Relaxed structures from a DFT study of Ga on Nb's site at the 1/2⟨111⟩ screw dislocation in Nb (Im-3m)

They can include metastable forms and reference structures, such as a clean host or a free molecule. Learned potentials proposed many of the starting structures, and made any amorphous part.

The defect in the dipole's cell (GaNb404), relaxed in PBEsol with the first 222 atoms held:
405
Lattice="20.0833 -20.8592 1.4861 20.0833 20.8592 -1.4861 0 0 8.5031" pbc="T T T"
Nb 20.99 17.399 -1.175
Nb 11.526 10.426 -0.655
Nb 15.645 8.146 -0.403
Nb 15.648 12.7 -0.422
Nb 19.699 5.807 -0.261
Nb 19.711 10.424 -0.332
Nb 19.703 15.042 -0.294
Nb 15.62 3.591 -0.241
Nb 19.57 1.177 -0.067
Nb 6.013 5.881 -0.106
Nb 19.572 19.676 -0.13
Nb 15.473 -1.025 0.122
Nb 10.142 3.651 0.221
Nb 10.147 8.156 0.206
Nb 27.484 -3.616 0.392
Nb 4.822 -1.022 0.353
Nb 14.277 5.873 0.534
Nb 14.278 10.423 0.451
Nb 18.362 8.129 0.621
Nb 18.365 12.718 0.604
Nb 22.359 15.099 0.624
Nb 8.775 1.329 0.714
Nb 4.669 3.598 0.686
Nb 18.322 17.317 0.713
Nb 31.622 -5.887 0.841
Nb 18.316 3.533 0.764
Nb 22.243 1.089 0.862
Nb 14.212 1.311 0.86
Nb 18.139 -1.093 1.017
Nb 8.76 5.883 1.038
Nb 22.065 -3.538 1.114
Nb 35.714 -3.602 1.193
Nb 3.562 -3.392 1.203
Nb 7.447 -1.036 1.178
Nb 22.019 -8.134 1.258
Nb 26.105 -5.878 1.344
Nb 12.903 8.155 1.34
Nb 12.908 12.694 1.323
Nb 26.103 -10.428 1.428
Nb 3.401 1.272 1.47
Nb 12.898 3.611 1.486
Nb 17.011 10.423 1.508
Nb 17.003 5.857 1.586
Nb 21.047 12.747 1.558
Nb 17.01 14.989 1.551
Nb 30.235 -8.16 1.673
Nb 30.24 -3.655 1.658
Nb 10.145 -1.034 1.655
Nb 20.987 3.453 1.705
Nb 20.99 17.399 1.659
Nb 16.892 1.268 1.823
Nb 7.389 3.617 1.793
Nb 20.811 -1.182 1.946
Nb 20.809 -19.681 2.008
Nb 34.369 -5.885 1.985
Nb 20.682 -5.812 2.14
Nb 24.762 -3.595 2.12
Nb 12.847 -1.041 2.131
Nb 11.53 5.879 2.225
Nb 11.526 10.426 2.18
Nb 24.733 -12.705 2.3
Nb 24.736 -8.151 2.282
Nb 2.158 -1.094 2.29
Nb 6.077 1.315 2.434
Nb 15.645 8.146 2.431
Nb 15.648 12.7 2.413
Nb 28.855 -10.43 2.534
Nb 28.852 -5.884 2.488
Nb 19.711 10.424 2.502
Nb 19.703 15.042 2.541
Nb 11.511 1.324 2.578
Nb 15.62 3.591 2.593
Nb 19.699 5.807 2.573
Nb 6.013 5.881 2.729
Nb 19.572 19.676 2.705
Nb 19.57 1.177 2.767
Nb 32.993 -3.622 2.92
Nb 23.49 -1.273 2.89
Nb 19.394 -3.457 3.008
Nb 15.473 -1.025 2.956
Nb 10.147 8.156 3.04
Nb 23.378 -5.862 3.127
Nb 10.142 3.651 3.055
Nb 23.371 -14.994 3.162
Nb 23.37 -10.428 3.205
Nb 27.484 -3.616 3.227
Nb 4.822 -1.022 3.187
Nb 14.278 10.423 3.285
Nb 27.473 -12.699 3.39
Nb 27.478 -8.159 3.373
Nb 14.277 5.873 3.369
Nb 18.365 12.718 3.439
Nb 8.775 1.329 3.548
Nb 4.669 3.598 3.52
Nb 18.362 8.129 3.456
Nb 22.359 15.099 3.459
Nb 18.322 17.317 3.547
Nb 18.316 3.533 3.599
Nb 31.622 -5.887 3.676
Nb 22.243 1.089 3.696
Nb 14.212 1.311 3.694
Nb 22.065 -3.538 3.949
Nb 18.139 -1.093 3.851
Nb 8.76 5.883 3.872
Nb 22.059 -17.322 4
Nb 35.714 -3.602 4.027
Nb 3.562 -3.392 4.038
Nb 7.447 -1.036 4.012
Nb 22.019 -8.134 4.092
Nb 26.105 -5.878 4.179
Nb 12.903 8.155 4.175
Nb 12.908 12.694 4.157
Nb 26.103 -10.428 4.262
Nb 3.401 1.272 4.305
Nb 12.898 3.611 4.321
Nb 17.011 10.423 4.342
Nb 17.003 5.857 4.421
Nb 21.047 12.747 4.392
Nb 17.01 14.989 4.386
Nb 30.235 -8.16 4.508
Nb 30.24 -3.655 4.492
Nb 10.145 -1.034 4.489
Nb 20.987 3.453 4.539
Nb 20.99 17.399 4.494
Nb 7.389 3.617 4.627
Nb 16.892 1.268 4.657
Nb 20.809 -19.681 4.843
Nb 34.369 -5.885 4.819
Nb 20.811 -1.182 4.78
Nb 20.682 -5.812 4.975
Nb 24.762 -3.596 4.954
Nb 12.847 -1.041 4.966
Nb 11.526 10.426 5.014
Nb 24.733 -12.705 5.135
Nb 24.736 -8.151 5.116
Nb 2.158 -1.094 5.124
Nb 11.53 5.879 5.059
Nb 15.648 12.7 5.247
Nb 28.852 -5.884 5.322
Nb 6.077 1.315 5.268
Nb 15.645 8.146 5.265
Nb 19.711 10.424 5.336
Nb 28.855 -10.43 5.368
Nb 11.511 1.324 5.412
Nb 15.62 3.591 5.428
Nb 19.699 5.807 5.407
Nb 19.703 15.042 5.375
Nb 19.572 19.676 5.539
Nb 19.57 1.177 5.602
Nb 6.013 5.881 5.563
Nb 23.49 -1.273 5.725
Nb 32.993 -3.622 5.755
Nb 19.394 -3.457 5.843
Nb 15.473 -1.025 5.79
Nb 10.142 3.651 5.89
Nb 10.147 8.156 5.874
Nb 23.371 -14.994 5.996
Nb 23.37 -10.427 6.039
Nb 23.378 -5.862 5.961
Nb 4.822 -1.022 6.022
Nb 27.484 -3.616 6.061
Nb 14.278 10.423 6.12
Nb 27.473 -12.699 6.225
Nb 27.478 -8.159 6.207
Nb 14.277 5.873 6.203
Nb 18.362 8.129 6.29
Nb 18.365 12.718 6.273
Nb 22.359 15.099 6.293
Nb 8.775 1.329 6.382
Nb 18.316 3.533 6.433
Nb 4.669 3.598 6.355
Nb 18.322 17.317 6.382
Nb 31.622 -5.887 6.51
Nb 22.243 1.089 6.53
Nb 14.212 1.311 6.529
Nb 18.139 -1.093 6.686
Nb 8.76 5.883 6.706
Nb 22.059 -17.322 6.834
Nb 22.065 -3.538 6.783
Nb 7.447 -1.036 6.847
Nb 22.019 -8.134 6.926
Nb 35.714 -3.602 6.861
Nb 3.562 -3.392 6.872
Nb 26.105 -5.878 7.013
Nb 12.903 8.155 7.009
Nb 12.908 12.694 6.991
Nb 26.103 -10.428 7.097
Nb 3.401 1.272 7.139
Nb 12.898 3.611 7.155
Nb 17.011 10.423 7.177
Nb 21.047 12.747 7.226
Nb 17.01 14.989 7.22
Nb 30.235 -8.16 7.342
Nb 30.24 -3.655 7.327
Nb 10.145 -1.034 7.324
Nb 17.003 5.857 7.255
Nb 20.987 3.453 7.373
Nb 16.892 1.268 7.491
Nb 7.389 3.617 7.461
Nb 20.811 -1.182 7.614
Nb 20.809 -19.681 7.677
Nb 34.369 -5.885 7.653
Nb 20.682 -5.812 7.809
Nb 24.762 -3.595 7.789
Nb 12.847 -1.041 7.8
Nb 11.53 5.879 7.894
Nb 24.733 -12.705 7.969
Nb 24.736 -8.151 7.951
Nb 2.158 -1.094 7.958
Nb 6.077 1.315 8.103
Nb 28.855 -10.43 8.202
Nb 28.852 -5.884 8.157
Nb 11.511 1.324 8.247
Nb 32.993 -3.622 8.589
Nb 23.49 -1.273 8.559
Nb 19.394 -3.457 8.677
Nb 23.371 -14.994 8.831
Nb 23.378 -5.862 8.795
Nb 23.37 -10.427 8.874
Nb 27.478 -8.159 9.042
Nb 27.473 -12.699 9.059
Nb 22.059 -17.322 9.669
Nb 27.612 10.422 -0.604
Nb 23.679 8.08 -0.379
Nb 23.69 12.775 -0.398
Nb 34.166 3.395 -0.149
Nb 30.24 1.043 0.227
Nb 30.219 5.754 0.201
Nb 36.978 -1.274 0.409
Nb 26.31 8.073 0.42
Nb 26.313 12.781 0.421
Nb 11.458 -8.111 0.644
Nb 11.462 -3.392 0.558
Nb 26.296 3.37 0.579
Nb 22.37 10.429 0.582
Nb 32.933 1.048 0.703
Nb 36.818 3.39 0.683
Nb 22.354 5.75 0.651
Nb 7.541 -5.731 0.913
Nb 32.836 5.769 0.943
Nb 26.172 -1.314 1.018
Nb 18.022 -5.758 1.226
Nb 31.606 -1.326 1.167
Nb 28.919 8.081 1.215
Nb 18.03 -15.108 1.262
Nb 22.019 -12.723 1.278
Nb 18.016 -10.425 1.3
Nb 14.086 -3.376 1.293
Nb 28.915 3.379 1.327
Nb 14.06 -8.104 1.436
Nb 24.998 10.429 1.429
Nb 14.119 -12.786 1.472
Nb 35.554 1.026 1.527
Nb 24.99 5.721 1.493
Nb 24.995 15.132 1.473
Nb 21.044 8.103 1.571
Nb 10.137 -10.456 1.675
Nb 10.15 -5.75 1.67
Nb 24.912 1.021 1.755
Nb 31.549 3.42 1.936
Nb 6.209 -3.372 2.031
Nb 31.543 8.079 1.981
Nb 16.734 -3.394 2.119
Nb 28.875 -1.324 2.131
Nb 20.682 -15.049 2.175
Nb 20.674 -10.427 2.214
Nb 27.626 10.419 2.225
Nb 16.73 -12.776 2.297
Nb 16.689 -8.088 2.264
Nb 34.301 -1.314 2.279
Nb 27.626 5.733 2.276
Nb 12.759 -5.742 2.419
Nb 38.22 1.09 2.425
Nb 23.686 8.08 2.446
Nb 23.692 12.776 2.437
Nb 12.755 -10.477 2.452
Nb 27.542 1.039 2.578
Nb 23.646 3.384 2.59
Nb 8.836 -8.08 2.711
Nb 34.171 3.377 2.689
Nb 8.834 -3.388 2.768
Nb 30.237 5.76 3.05
Nb 19.391 -17.405 3.06
Nb 19.336 -8.106 3.146
Nb 30.243 1.047 3.061
Nb 15.383 -15.123 3.246
Nb 19.335 -12.752 3.163
Nb 15.384 -5.734 3.211
Nb 36.978 -1.276 3.242
Nb 15.372 -10.442 3.282
Nb 26.294 8.072 3.266
Nb 26.317 12.775 3.259
Nb 11.461 -3.392 3.393
Nb 26.3 3.374 3.414
Nb 22.369 10.427 3.415
Nb 11.453 -8.122 3.466
Nb 32.93 1.05 3.536
Nb 36.815 3.395 3.514
Nb 22.354 5.752 3.483
Nb 7.54 -5.731 3.752
Nb 32.842 5.748 3.789
Nb 26.172 -1.314 3.851
Nb 31.606 -1.324 4.002
Nb 18.026 -15.109 4.102
Nb 22.02 -12.723 4.111
Nb 18.013 -10.424 4.14
Nb 18.021 -5.758 4.061
Nb 14.086 -3.377 4.126
Nb 28.93 8.081 4.051
Nb 28.925 3.392 4.15
Nb 14.065 -12.787 4.305
Nb 14.068 -8.084 4.276
Nb 24.986 5.715 4.324
Nb 24.997 10.432 4.26
Nb 24.996 15.131 4.308
Nb 35.556 1.023 4.361
Nb 21.04 8.103 4.405
Nb 10.154 -10.457 4.522
Nb 10.153 -5.752 4.505
Nb 24.913 1.022 4.589
Nb 31.553 3.419 4.791
Nb 6.209 -3.37 4.865
Nb 31.536 8.08 4.859
Nb 20.681 -15.048 5.011
Nb 16.735 -3.391 4.953
Nb 28.874 -1.322 4.964
Nb 16.704 -12.776 5.12
Nb 20.673 -10.428 5.051
Nb 16.687 -8.091 5.095
Nb 34.3 -1.316 5.113
Nb 27.626 5.735 5.12
Nb 27.626 10.415 5.07
Nb 12.76 -10.458 5.297
Nb 12.756 -5.74 5.253
Nb 38.221 1.089 5.26
Nb 23.689 8.08 5.282
Nb 23.691 12.773 5.269
Nb 27.542 1.046 5.413
Nb 23.645 3.386 5.423
Nb 8.845 -8.092 5.536
Nb 34.182 3.365 5.513
Nb 8.834 -3.389 5.604
Nb 19.39 -17.407 5.892
Nb 30.238 1.046 5.895
Nb 30.242 5.782 5.897
Nb 19.335 -12.752 6
Nb 19.335 -8.104 5.978
Nb 15.385 -5.73 6.045
Nb 15.383 -15.125 6.093
Nb 15.371 -10.441 6.127
Nb 36.977 -1.274 6.076
Nb 26.273 8.071 6.09
Nb 26.314 12.78 6.091
Nb 11.462 -3.392 6.226
Nb 26.297 3.371 6.248
Nb 11.461 -8.123 6.324
Nb 22.354 5.751 6.319
Nb 22.368 10.428 6.251
Nb 32.932 1.043 6.369
Nb 36.818 3.389 6.351
Nb 7.541 -5.734 6.586
Nb 32.86 5.739 6.636
Nb 26.172 -1.313 6.685
Nb 31.605 -1.325 6.836
Nb 18.026 -15.105 6.933
Nb 22.016 -12.723 6.945
Nb 18.022 -5.758 6.895
Nb 28.883 8.084 6.886
Nb 18.012 -10.428 6.971
Nb 14.086 -3.375 6.962
Nb 28.932 3.41 6.987
Nb 14.068 -12.787 7.147
Nb 14.078 -8.071 7.1
Nb 24.995 10.432 7.099
Nb 24.995 15.132 7.142
Nb 35.555 1.022 7.2
Nb 24.984 5.717 7.164
Nb 21.041 8.103 7.238
Nb 10.15 -5.754 7.34
Nb 10.16 -10.478 7.367
Nb 24.912 1.021 7.424
Nb 31.552 3.403 7.615
Nb 6.209 -3.373 7.699
Ga 31.551 8.071 7.67
Nb 20.681 -15.05 7.844
Nb 16.735 -3.393 7.786
Nb 28.874 -1.324 7.799
Nb 20.674 -10.426 7.883
Nb 16.689 -8.087 7.933
Nb 34.301 -1.316 7.949
Nb 16.688 -12.777 7.964
Nb 27.615 5.73 7.95
Nb 12.779 -10.45 8.145
Nb 12.759 -5.739 8.089
Nb 38.221 1.088 8.094
Nb 27.542 1.042 8.243
Nb 23.645 3.384 8.259
Nb 8.855 -8.113 8.376
Nb 8.834 -3.388 8.437
Nb 19.392 -17.406 8.727
Nb 19.344 -12.752 8.823
Nb 19.337 -8.105 8.812
Nb 15.397 -15.129 8.922
Nb 15.385 -5.731 8.884
Nb 15.386 -10.437 8.956

The defect in the dipole's cell (GaNb404), relaxed in PBEsol with the first 222 atoms held:
405
Lattice="20.0833 -20.8592 1.4861 20.0833 20.8592 -1.4861 0 0 8.5031" pbc="T T T"
Nb 34.175 3.365 -0.151
Nb 6.013 5.881 -0.106
Nb 15.473 -1.025 0.122
Nb 30.237 1.029 0.224
Nb 10.142 3.651 0.221
Nb 30.234 5.734 0.209
Nb 27.484 -3.616 0.392
Nb 11.457 -8.085 0.644
Nb 11.462 -3.385 0.558
Nb 32.935 1.031 0.701
Nb 8.775 1.329 0.714
Nb 36.821 3.387 0.676
Nb 4.669 3.598 0.686
Nb 26.17 -1.316 1.019
Nb 18.139 -1.093 1.017
Nb 32.847 5.721 0.962
Nb 8.76 5.883 1.038
Nb 22.065 -3.538 1.114
Nb 18.024 -5.757 1.225
Nb 31.607 -1.334 1.165
Nb 7.447 -1.036 1.178
Nb 18.022 -15.104 1.255
Nb 22.016 -12.722 1.275
Nb 18.009 -10.43 1.293
Nb 22.019 -8.134 1.258
Nb 26.105 -5.878 1.344
Nb 14.088 -3.372 1.294
Nb 28.92 3.38 1.321
Nb 26.103 -10.428 1.428
Nb 14.072 -8.076 1.438
Nb 14.071 -12.788 1.451
Nb 35.56 1.017 1.526
Nb 3.401 1.272 1.47
Nb 10.148 -5.739 1.67
Nb 30.24 -3.655 1.658
Nb 10.145 -1.034 1.655
Nb 7.389 3.617 1.793
Nb 20.811 -1.182 1.946
Nb 31.551 3.379 1.945
Nb 20.809 -19.681 2.008
Nb 31.542 8.079 2.007
Nb 20.682 -5.812 2.14
Nb 24.762 -3.595 2.12
Nb 16.736 -3.391 2.119
Nb 28.871 -1.329 2.136
Nb 12.847 -1.041 2.131
Nb 20.678 -15.047 2.173
Nb 20.67 -10.429 2.211
Nb 16.691 -12.777 2.273
Nb 24.733 -12.705 2.3
Nb 24.736 -8.151 2.282
Nb 16.692 -8.084 2.259
Nb 12.761 -5.727 2.421
Nb 38.224 1.089 2.424
Nb 6.077 1.315 2.434
Nb 12.764 -10.432 2.472
Nb 28.852 -5.884 2.488
Nb 27.535 1.036 2.581
Nb 11.511 1.324 2.578
Nb 34.175 3.365 2.683
Nb 6.013 5.881 2.729
Nb 8.831 -3.384 2.768
Nb 23.49 -1.273 2.89
Nb 19.394 -3.457 3.008
Nb 15.473 -1.025 2.956
Nb 30.234 5.734 3.043
Nb 19.392 -17.403 3.054
Nb 19.336 -8.107 3.14
Nb 23.378 -5.862 3.127
Nb 30.237 1.029 3.058
Nb 10.142 3.651 3.055
Nb 15.39 -15.137 3.239
Nb 23.371 -14.994 3.162
Nb 19.334 -12.752 3.156
Nb 23.37 -10.428 3.205
Nb 15.388 -5.726 3.211
Nb 27.484 -3.616 3.227
Nb 15.38 -10.431 3.275
Nb 27.473 -12.699 3.39
Nb 27.478 -8.159 3.373
Nb 11.462 -3.385 3.392
Nb 11.457 -8.085 3.478
Nb 32.935 1.031 3.535
Nb 8.775 1.329 3.548
Nb 36.821 3.387 3.51
Nb 4.669 3.598 3.52
Nb 32.847 5.721 3.796
Nb 22.065 -3.538 3.949
Nb 26.17 -1.316 3.853
Nb 18.139 -1.093 3.851
Nb 8.76 5.883 3.872
Nb 22.059 -17.322 4
Nb 31.607 -1.334 3.999
Nb 7.447 -1.036 4.012
Nb 18.022 -15.104 4.089
Nb 22.016 -12.722 4.109
Nb 18.009 -10.43 4.128
Nb 22.019 -8.134 4.092
Nb 18.024 -5.757 4.059
Nb 14.088 -3.372 4.128
Nb 26.105 -5.878 4.179
Nb 28.92 3.38 4.155
Nb 14.071 -12.788 4.286
Nb 26.103 -10.428 4.262
Nb 14.072 -8.076 4.272
Nb 3.401 1.272 4.305
Nb 35.56 1.017 4.36
Nb 10.148 -5.739 4.504
Nb 30.24 -3.655 4.492
Nb 10.145 -1.034 4.489
Nb 7.389 3.617 4.627
Nb 20.809 -19.681 4.843
Nb 20.811 -1.182 4.78
Nb 31.551 3.379 4.78
Nb 31.542 8.079 4.841
Nb 20.678 -15.047 5.007
Nb 20.67 -10.429 5.046
Nb 20.682 -5.812 4.975
Nb 24.762 -3.596 4.954
Nb 16.736 -3.391 4.953
Nb 28.871 -1.329 4.97
Nb 12.847 -1.041 4.966
Nb 16.691 -12.777 5.107
Nb 24.733 -12.705 5.135
Nb 24.736 -8.151 5.116
Nb 16.692 -8.084 5.093
Nb 12.764 -10.432 5.306
Nb 28.852 -5.884 5.322
Nb 12.761 -5.727 5.255
Nb 38.224 1.089 5.258
Nb 6.077 1.315 5.268
Nb 27.535 1.036 5.416
Nb 11.511 1.324 5.412
Nb 34.175 3.365 5.518
Nb 8.831 -3.384 5.602
Nb 6.013 5.881 5.563
Nb 23.49 -1.273 5.725
Nb 19.394 -3.457 5.843
Nb 15.473 -1.025 5.79
Nb 19.392 -17.404 5.888
Nb 30.237 1.029 5.892
Nb 10.142 3.651 5.89
Nb 30.234 5.734 5.878
Nb 23.371 -14.994 5.996
Nb 19.334 -12.752 5.99
Nb 23.37 -10.427 6.039
Nb 19.336 -8.107 5.975
Nb 23.378 -5.862 5.961
Nb 15.388 -5.726 6.045
Nb 15.39 -15.137 6.073
Nb 15.38 -10.431 6.11
Nb 27.484 -3.616 6.061
Nb 27.473 -12.699 6.225
Nb 27.478 -8.159 6.207
Nb 11.462 -3.385 6.226
Nb 11.457 -8.085 6.313
Nb 36.821 3.387 6.344
Nb 32.935 1.031 6.37
Nb 8.775 1.329 6.382
Nb 4.669 3.598 6.355
Nb 32.847 5.721 6.63
Nb 26.17 -1.316 6.688
Nb 18.139 -1.093 6.686
Nb 8.76 5.883 6.706
Nb 22.059 -17.322 6.834
Nb 22.065 -3.538 6.783
Nb 31.607 -1.334 6.833
Nb 7.447 -1.036 6.847
Nb 18.022 -15.104 6.923
Nb 22.016 -12.722 6.943
Nb 22.019 -8.134 6.926
Nb 18.024 -5.757 6.894
Nb 18.009 -10.43 6.962
Nb 26.105 -5.878 7.013
Nb 14.088 -3.372 6.962
Nb 28.92 3.38 6.99
Nb 14.071 -12.788 7.12
Nb 26.103 -10.428 7.097
Nb 14.072 -8.075 7.106
Nb 3.401 1.272 7.139
Nb 35.56 1.017 7.195
Nb 10.148 -5.739 7.339
Nb 30.24 -3.655 7.327
Nb 10.145 -1.034 7.324
Nb 7.389 3.617 7.461
Nb 20.811 -1.182 7.614
Nb 31.551 3.379 7.614
Nb 20.809 -19.681 7.677
Nb 31.542 8.079 7.675
Nb 20.678 -15.047 7.841
Nb 20.682 -5.812 7.809
Nb 24.762 -3.595 7.789
Nb 16.736 -3.391 7.787
Nb 28.871 -1.329 7.804
Nb 12.847 -1.041 7.8
Nb 16.691 -12.777 7.942
Nb 20.67 -10.429 7.88
Nb 16.692 -8.084 7.927
Nb 24.733 -12.705 7.969
Nb 24.736 -8.151 7.951
Nb 12.764 -10.432 8.14
Nb 12.761 -5.727 8.089
Nb 38.224 1.089 8.092
Nb 6.077 1.315 8.103
Nb 28.852 -5.884 8.157
Nb 11.511 1.324 8.247
Nb 27.535 1.036 8.25
Nb 8.831 -3.384 8.437
Nb 23.49 -1.273 8.559
Nb 19.392 -17.403 8.723
Nb 19.394 -3.457 8.677
Nb 23.371 -14.994 8.831
Nb 19.334 -12.752 8.824
Nb 19.336 -8.107 8.809
Nb 23.378 -5.862 8.795
Nb 15.39 -15.137 8.907
Nb 15.38 -10.431 8.944
Nb 23.37 -10.427 8.874
Nb 15.388 -5.726 8.88
Nb 27.478 -8.159 9.042
Nb 27.473 -12.699 9.059
Nb 22.059 -17.322 9.669
Nb 20.985 17.395 -1.18
Nb 11.53 10.426 -0.659
Nb 27.611 10.428 -0.588
Nb 23.668 8.088 -0.373
Nb 15.665 8.159 -0.396
Nb 15.667 12.689 -0.413
Nb 23.668 12.763 -0.388
Nb 19.699 5.829 -0.255
Nb 19.714 10.423 -0.326
Nb 19.703 15.022 -0.286
Nb 15.623 3.597 -0.236
Nb 19.572 1.18 -0.069
Nb 19.574 19.674 -0.132
Nb 10.149 8.156 0.205
Nb 36.982 -1.278 0.411
Nb 4.823 -1.022 0.352
Nb 26.302 8.073 0.443
Nb 14.268 10.424 0.437
Nb 26.302 12.781 0.43
Nb 14.281 5.878 0.537
Nb 26.292 3.369 0.584
Nb 22.363 5.736 0.642
Nb 18.381 8.16 0.644
Nb 22.341 10.425 0.599
Nb 18.383 12.69 0.626
Nb 22.364 15.114 0.612
Nb 18.324 17.313 0.715
Nb 31.623 -5.889 0.841
Nb 18.317 3.539 0.765
Nb 7.532 -5.726 0.918
Nb 22.242 1.089 0.861
Nb 14.213 1.313 0.86
Nb 35.717 -3.608 1.198
Nb 3.559 -3.395 1.199
Nb 28.922 8.079 1.237
Nb 12.908 8.156 1.338
Nb 12.913 12.694 1.321
Nb 24.978 10.426 1.448
Nb 12.898 3.613 1.488
Nb 24.99 5.725 1.501
Nb 17.005 10.425 1.505
Nb 24.988 15.128 1.473
Nb 17.013 5.879 1.595
Nb 21.048 8.099 1.569
Nb 21.049 12.75 1.552
Nb 17.02 14.971 1.562
Nb 10.146 -10.432 1.684
Nb 30.237 -8.16 1.673
Nb 20.985 3.456 1.702
Nb 20.988 17.396 1.657
Nb 24.908 1.021 1.755
Nb 16.892 1.269 1.824
Nb 34.372 -5.888 1.989
Nb 6.206 -3.373 2.029
Nb 11.532 5.881 2.225
Nb 11.531 10.425 2.18
Nb 27.616 10.428 2.239
Nb 34.306 -1.322 2.279
Nb 2.159 -1.094 2.289
Nb 27.619 5.723 2.293
Nb 15.651 8.151 2.43
Nb 15.654 12.697 2.412
Nb 23.678 12.767 2.437
Nb 28.857 -10.431 2.532
Nb 23.678 8.084 2.451
Ga 19.687 10.425 2.484
Nb 19.699 15.036 2.54
Nb 23.643 3.39 2.595
Nb 15.62 3.591 2.591
Nb 19.696 5.814 2.572
Nb 8.838 -8.083 2.708
Nb 19.573 19.675 2.704
Nb 19.57 1.179 2.767
Nb 32.993 -3.622 2.922
Nb 10.149 8.156 3.038
Nb 36.981 -1.277 3.244
Nb 4.822 -1.024 3.185
Nb 26.306 8.073 3.276
Nb 14.301 10.424 3.277
Nb 26.306 12.782 3.263
Nb 26.292 3.37 3.418
Nb 14.279 5.874 3.371
Nb 22.373 10.425 3.421
Nb 18.359 12.734 3.442
Nb 22.347 15.079 3.45
Nb 22.346 5.77 3.478
Nb 18.361 8.116 3.458
Nb 18.322 17.316 3.548
Nb 18.315 3.536 3.6
Nb 31.623 -5.889 3.676
Nb 22.241 1.09 3.695
Nb 14.212 1.312 3.697
Nb 7.533 -5.727 3.752
Nb 35.713 -3.602 4.026
Nb 3.56 -3.395 4.039
Nb 28.925 8.08 4.07
Nb 12.91 8.156 4.172
Nb 12.913 12.693 4.155
Nb 12.897 3.611 4.323
Nb 24.987 5.727 4.335
Nb 17.047 10.424 4.32
Nb 25.018 10.427 4.28
Nb 24.986 15.125 4.306
Nb 16.991 5.842 4.435
Nb 21.03 8.125 4.386
Nb 21.028 12.723 4.37
Nb 16.998 15.006 4.401
Nb 10.149 -10.432 4.52
Nb 30.236 -8.161 4.507
Nb 20.985 3.458 4.537
Nb 20.989 17.394 4.491
Nb 24.907 1.024 4.59
Nb 16.892 1.27 4.658
Nb 34.37 -5.886 4.822
Nb 6.206 -3.373 4.863
Nb 11.533 10.426 5.01
Nb 34.305 -1.32 5.116
Nb 2.158 -1.096 5.122
Nb 27.618 5.726 5.128
Nb 11.533 5.88 5.061
Nb 27.612 10.428 5.079
Nb 15.667 12.692 5.239
Nb 23.673 8.094 5.279
Nb 15.666 8.155 5.255
Nb 19.709 10.426 5.308
Nb 23.672 12.757 5.265
Nb 28.858 -10.43 5.367
Nb 23.642 3.391 5.425
Nb 15.621 3.594 5.43
Nb 19.693 5.826 5.398
Nb 19.698 15.023 5.366
Nb 8.841 -8.084 5.542
Nb 19.573 19.674 5.539
Nb 19.57 1.179 5.602
Nb 32.993 -3.622 5.757
Nb 10.15 8.157 5.872
Nb 4.822 -1.026 6.02
Nb 36.982 -1.277 6.079
Nb 26.304 8.07 6.114
Nb 14.283 10.423 6.118
Nb 26.305 12.785 6.101
Nb 14.278 5.879 6.207
Nb 26.292 3.37 6.252
Nb 22.356 5.752 6.321
Nb 18.373 8.145 6.3
Nb 22.352 10.424 6.26
Nb 18.374 12.704 6.284
Nb 22.358 15.099 6.292
Nb 18.319 3.54 6.437
Nb 18.325 17.311 6.386
Nb 31.624 -5.888 6.512
Nb 22.242 1.089 6.528
Nb 14.212 1.31 6.531
Nb 7.532 -5.729 6.587
Nb 35.714 -3.604 6.865
Nb 3.56 -3.397 6.869
Nb 28.924 8.081 6.907
Nb 12.912 8.156 7.004
Nb 12.916 12.694 6.987
Nb 25.001 10.426 7.105
Nb 24.987 15.124 7.139
Nb 12.899 3.612 7.158
Nb 24.988 5.73 7.166
Nb 21.036 8.116 7.226
Nb 17.031 10.424 7.162
Nb 21.038 12.732 7.21
Nb 17.01 14.988 7.223
Nb 30.237 -8.162 7.34
Nb 17.003 5.861 7.257
Nb 10.151 -10.432 7.353
Nb 24.909 1.02 7.425
Nb 20.983 3.456 7.369
Nb 16.892 1.271 7.494
Nb 34.369 -5.89 7.659
Nb 6.206 -3.373 7.697
Nb 11.532 5.882 7.893
Nb 34.305 -1.32 7.95
Nb 2.158 -1.095 7.956
Nb 27.617 5.723 7.961
Nb 28.855 -10.431 8.201
Nb 23.643 3.39 8.259
Nb 8.839 -8.084 8.378
Nb 32.995 -3.623 8.593
